Simulation summary

| Compound | Symmetry | Case | Functional | Remark | Result | observed |
|---|---|---|---|---|---|---|
| AlGaIn2N5Sc | Cm | - | PET-MAD-S 1.6+D3(BJ) (machine-learned potential) | - | bulk modulus 162 GPa | - |
| Al2C2Ti3W | P3m1 | neutral Al-on-C antisite defect (next to 6 Ti), 32-atom cell, from the pure elements | PET-OMAD-S (machine-learned potential) | - | formation energy 6.2 eV | - |
| Ga4Ir2Rh | I4/mmm | - | r2SCAN | - | lattice constant a 6.045 Å; lattice constant c 5.814 Å | - |
| La2Pt3Si4V | P-4m2 | neutral Si-on-Pt antisite defect (5-fold site), 30-atom cell, from the pure elements | r2SCAN | - | formation energy 1.8 eV | - |
| BaBiHgNa | F-43m | - | PBEsol+D3(BJ) | - | calculated band gap 0.7 eV | - |
| famatinite Cu3S4Sb | - | Bi replacing Sb, 1 in 4 | PBEsol | - | substitution energy 0.1 eV | - |
| Ni3RhSi2 | Pmc21 | - | WC | - | density of states within about 0.4 eV of the Fermi level 0.326 states/eV per atom | - |
| AlGa2P3Si3 | Cm | - | r2SCAN | - | formation energy -0.4 eV/atom | - |
| ordered Sn0.1Ge0.3Si0.6 | I-4m2 | neutral native Ge interstitial, 30-atom cell | r2SCAN | - | largest shift of a host atom 0.104 Å | - |
| Mn3Pt (311) | Pm-3m | 6.5 Å film | BEEF-vdW | doubtful | magnetic moment 1.1 μB/atom | - |
| Bi2Ca2SSr2 | I4/mmm | - | PBEsol | without LO-TO splitting | highest zone-center phonon 395 cm-1 | - |
| SeZr2 (11-20) | P63/mmc | 5.2 Å film | PBEsol | - | density of states within about 0.2 eV of the Fermi level 1.200 states/eV per atom | - |
| C3Nb2Ti | C2/m | O replacing C (site 1 of 2), 1 in 18 | r2SCAN+rVV10 | - | substitution energy -3.5 eV | - |
| AsIn10N2P3Sb4 | Pm | - | PBEsol | - | density 5.639 g/cm³; mean distance to the nearest neighbour 2.508 Å; lattice constant a 7.286 Å; lattice constant b 4.213 Å; lattice constant c 17.73 Å; β of the conventional cell 97.83 ° | - |
| AlGa2In3P6 | Pm | neutral In vacancy (site 3 of 3), 24-atom cell, from the pure elements | PET-OMat-S (machine-learned potential) | - | formation energy 4.0 eV | - |
| Al3B4ErO12 | R32 | - | r2SCAN | doubtful | calculated gap between filled and empty levels 2.598 eV | - |
| ZrNbMoIr | F-43m | - | optB88-vdW | - | formation energy -0.5 eV/atom | - |
| Cu3Ge4Na2O12 | P-1 | - | HSE03 | not the ground state; doubtful: this method may have relaxed the cell to another structure than the given one | calculated widest gap near the Fermi level 3.373 eV; calculated gap between filled and empty levels 3.373 eV | - |
| corundum-type vanadium sesquioxide | - | - | HSE06 | - | largest spin moment on one atom 1.666 μB | ordered moment 1.2 μB (for V) |
| Ir2SrZn | R-3m | - | PBEsol | - | density of states within about 0.4 eV of the Fermi level 0.701 states/eV per atom | - |
| LuTaO4 (lutetium tantalate) | C2/m | S replacing O (next to 1 Lu and 2 Ta), 1 in 24 | PBEsol | - | substitution energy 4.0 eV | - |
| C2CrMo3N2 | P3m1 | - | TASK | - | density of states within about 0.4 eV of the Fermi level 0.349 states/eV per atom | - |
| AsCSb2Zr4 | P-3m1 | - | r2SCAN | - | density of states within about 0.2 eV of the Fermi level 0.482 states/eV per atom | - |
| B2NP | P-4m2 | (100) surface, 13.0 Å film | BEEF-vdW | - | calculated smallest direct gap 1.086 eV | - |